[PBEsol] tetragonal CoCuAl in I4mm, no. 107: elastic constant C13 = 152.9 GPa, elastic constant C33 = 207.9 GPa, elastic constant C44 = 132.7 GPa, Poisson's ratio (Hill average) = 0.300, longitudinal speed of sound in a polycrystal = 6.279 km/s, transverse speed of sound in a polycrystal = 3.358 km/s
[LDA] trigonal Sn3S5Se in P3m1, no. 156: elastic constant C13 = 20.76 GPa, elastic constant C33 = 33.72 GPa, elastic constant C44 = 13.35 GPa
[PBEsol] HfWN2 in P-6m2: elastic constant C13 = 163.0 GPa, elastic constant C33 = 646.5 GPa, elastic constant C44 = 200.1 GPa, Poisson's ratio (Hill average) = 0.232, longitudinal speed of sound in a polycrystal = 6.316 km/s, transverse speed of sound in a polycrystal = 3.733 km/s
[PBEsol] Al4PAs2Sb in R3m: elastic constant C13 = 36.91 GPa, elastic constant C33 = 136.4 GPa, elastic constant C44 = 32.20 GPa, Poisson's ratio (Hill average) = 0.272, Vickers hardness (empirical estimate) = 5.606 GPa, longitudinal speed of sound in a polycrystal = 5.747 km/s
[PBE] rhombohedral ScAlO3 in R3c, no. 161: elastic constant C13 = 92.70 GPa, elastic constant C33 = 248.9 GPa, elastic constant C44 = 97.51 GPa, Poisson's ratio (Hill average) = 0.269, longitudinal speed of sound in a polycrystal = 8.881 km/s, transverse speed of sound in a polycrystal = 4.993 km/s [lab value: ScAlO3 (perovskite, Pnma): longitudinal speed of sound 10.08 km/s (isotropic aggregate value), transverse speed of sound 5.72 km/s (isotropic aggregate)]
[PBE] AgCuCl2 in P3m1: elastic constant C13 = 33.66 GPa, elastic constant C33 = 67.01 GPa, elastic constant C44 = 4.70 GPa, Poisson's ratio (Hill average) = 0.419, longitudinal speed of sound in a polycrystal = 3.195 km/s, transverse speed of sound in a polycrystal = 1.190 km/s
[LDA] hexagonal TaMoC2 in P-6m2, no. 187: elastic constant C13 = 176.4 GPa, elastic constant C33 = 855.6 GPa, elastic constant C44 = 175.7 GPa
[PBEsol] trigonal Mg2CdZnO4 in P3m1, no. 156: elastic constant C13 = 91.80 GPa, elastic constant C33 = 183.0 GPa, elastic constant C44 = 30.31 GPa, Poisson's ratio (Hill average) = 0.367, longitudinal speed of sound in a polycrystal = 5.915 km/s, transverse speed of sound in a polycrystal = 2.708 km/s
[PBEsol] TiRhCoAl in P4mm: elastic constant C13 = 154.7 GPa, elastic constant C33 = 311.2 GPa, elastic constant C44 = 89.47 GPa, Poisson's ratio (Hill average) = 0.335, longitudinal speed of sound in a polycrystal = 6.302 km/s, transverse speed of sound in a polycrystal = 3.137 km/s
[PBE] tetragonal In4AlP5 in I-4, no. 82: elastic constant C13 = 48.13 GPa, elastic constant C33 = 94.03 GPa, elastic constant C44 = 45.27 GPa
[PBE] tetragonal Ru2HgSi in P4/mmm, no. 123: elastic constant C13 = 140.5 GPa, elastic constant C33 = 259.5 GPa, elastic constant C44 = 95.75 GPa, Poisson's ratio (Hill average) = 0.311, longitudinal speed of sound in a polycrystal = 5.036 km/s, transverse speed of sound in a polycrystal = 2.638 km/s
[rVV10] BiSbSe2Te in R3m: elastic constant C13 = 25.88 GPa, elastic constant C33 = 46.70 GPa, elastic constant C44 = 27.07 GPa, Poisson's ratio (Hill average) = 0.263
[PBE] tetragonal Y2Sc2InN5 in I4/mmm, no. 139: elastic constant C13 = 93.49 GPa, elastic constant C33 = 302.0 GPa, elastic constant C44 = 121.6 GPa, Poisson's ratio (Hill average) = 0.213, longitudinal speed of sound in a polycrystal = 7.533 km/s, transverse speed of sound in a polycrystal = 4.551 km/s
[PBE] rhombohedral Ga5AlN6 in R3, no. 146: elastic constant C13 = 82.71 GPa, elastic constant C33 = 361.0 GPa, elastic constant C44 = 91.74 GPa, Poisson's ratio (Hill average) = 0.248, Vickers hardness (empirical estimate) = 16.08 GPa
[LDA] rhombohedral GeBi2Te4 in R3m, no. 160: elastic constant C13 = 28.52 GPa, elastic constant C33 = 54.83 GPa, elastic constant C44 = 37.49 GPa, Poisson's ratio (Hill average) = 0.236
[PBEsol] Li4Cl3Br in R-3m: elastic constant C13 = 17.47 GPa, elastic constant C33 = 62.41 GPa, elastic constant C44 = 24.62 GPa, Poisson's ratio (Hill average) = 0.207, longitudinal speed of sound in a polycrystal = 5.027 km/s, transverse speed of sound in a polycrystal = 3.057 km/s
[PBEsol] rhombohedral GaVC2 in R3m, no. 160: elastic constant C13 = 110.9 GPa, elastic constant C33 = 278.5 GPa, elastic constant C44 = 41.69 GPa, Poisson's ratio (Hill average) = 0.351, longitudinal speed of sound in a polycrystal = 7.138 km/s, transverse speed of sound in a polycrystal = 3.417 km/s
[PBE+D3(BJ)] tetragonal Ni2SeTe in P4mm, no. 99: elastic constant C13 = 30.85 GPa, elastic constant C33 = 78.85 GPa, elastic constant C44 = 28.87 GPa, Poisson's ratio (Hill average) = 0.262
[PBEsol] hexagonal TiSiC2 in P6_3mc, no. 186: elastic constant C13 = 129.7 GPa, elastic constant C33 = 244.9 GPa, elastic constant C44 = 53.67 GPa, Poisson's ratio (Hill average) = 0.322, longitudinal speed of sound in a polycrystal = 8.966 km/s, transverse speed of sound in a polycrystal = 4.595 km/s
[PBEsol] tetragonal Al5P2As3 in I-4m2, no. 119: elastic constant C13 = 59.04 GPa, elastic constant C33 = 115.1 GPa, elastic constant C44 = 54.22 GPa, Poisson's ratio (Hill average) = 0.273, Vickers hardness (empirical estimate) = 6.315 GPa, longitudinal speed of sound in a polycrystal = 6.467 km/s
[rVV10] rhombohedral GeSb2Se2Te2 in R3m, no. 160: elastic constant C13 = 25.72 GPa, elastic constant C33 = 48.93 GPa, elastic constant C44 = 26.96 GPa, Poisson's ratio (Hill average) = 0.260
[PBE] FeNiSe2 in P-3m1: elastic constant C13 = 85.67 GPa, elastic constant C33 = 198.8 GPa, elastic constant C44 = 26.71 GPa, Poisson's ratio (Hill average) = 0.364, longitudinal speed of sound in a polycrystal = 4.838 km/s, transverse speed of sound in a polycrystal = 2.237 km/s
[PBEsol] trigonal Cd2HgSe3 in P3m1, no. 156 (remark: doubtful): elastic constant C13 = 36.86 GPa, elastic constant C33 = 81.12 GPa, elastic constant C44 = 12.72 GPa
[PBEsol] trigonal Ga3AlIn2N6 in P31m, no. 157: elastic constant C13 = 95.63 GPa, elastic constant C33 = 320.8 GPa, elastic constant C44 = 73.69 GPa, Poisson's ratio (Hill average) = 0.285, Vickers hardness (empirical estimate) = 12.90 GPa, longitudinal speed of sound in a polycrystal = 6.816 km/s